rev-vdW-DF2 run on decomposition of adsorbed Ru(CH₂CHCHCH₂)(CO)₂ to adsorbed Ru(CH₂CHCHCH₂)(CO) and adsorbed CO on the Ru(0001) surface (remark: this method puts whole depositions too far uphill) finished: energy of reaction with all species adsorbed separately = -0.35 eV
RPBE//rev-vdW-DF2 run on HCOOH(a) → CHOH(a) + O(a) on the Mo(321) facet (remark: not checked against measurements) finished: energy of reaction with all species adsorbed separately = -0.76 eV